Formula, Case, Theory, Remark, Result
hydroxylated α-cristobalite SiO2(101) with 4.9 single silanols per nm², "reaction O-SiH2(NEt2)* + N2O → O-SiH(NEt2)(OH)* + N2 (oxidant's insertion; following O-H* + SiH2(NEt2)2 → O-SiH2(NEt2)* + HNEt2; the grafted Si is bonded to one O of the surface), A = 1.63 nm² per surface cell", ωB97M-V//r2SCAN+rVV10 with a CCSD(T) cluster correction, not checked against measurements, "binding energy before reaction (negative if bound) -0.27 eV; E_rxn (separated products vs. separated reactants) -4.63 eV; E(adsorbed products) − E(separated reactants), before desorption -4.82 eV; desorption energy E_des (gaseous product) 0.19 eV"
dimer-reconstructed Si(100)-(2×1) surface with each dimer atom capped by one H, "etch step (*Si)2Si(OH)2 + H2O(g) → (*Si)Si(OH)3 + *SiH (H2O breaking the Si-Si back bond; once the site has reacted with 1 H2O), surface area of 1.18 nm² per cell", RPBE//r2SCAN+rVV10, not checked against measurements, initial-state adsorption energy E_ads (negative values indicate binding) -0.19 eV; reaction energy with the separated reactants as the zero of energy -0.30 eV
β-Si3N4(0001) with NH2 and NH coverages of 6.0 and 6.0 nm⁻², "etch step (*N)2(*NH)Si(OCH3) + HF(g) → (*N)2SiF(OCH3)···*NH2 (HF adding across the Si-N back bond (to *NH)), simulation cell of 1.50 nm²", HSE06-D3(BJ)//r2SCAN+rVV10, not checked against measurements, binding energy of the reactant to the surface (negative if bound) -0.70 eV; product energy minus the sum of the isolated reactant energies 0.49 eV; relative energy of the product at the best site found (separated reactants as zero) 0.36 eV
"Si0.5Ge0.5(100)-(2×1), with one H on each dimer atom", "etch step H2O2(g) → H2O (near the surface, with no covalent bond to it) + O (on the site's own Si and its neighbour Ge), with the surface's Si-Ge (the named bond) parted (the first reaction of H2O2 near the Si-Ge dimer bond of (*Ge)(*GeH)(*Si)SiH), site with one Si atom initially bonded to one H (1.49 Å), one Si (2.36 Å) and two Ge (2.40, 2.45 Å), 1.22 nm² surface cell", RPBE//r2SCAN+rVV10, not checked against measurements; one random arrangement of the alloy, initial-state adsorption energy E_ads (negative values indicate binding) 0.09 eV; reaction energy with the separated reactants as the zero of energy -3.95 eV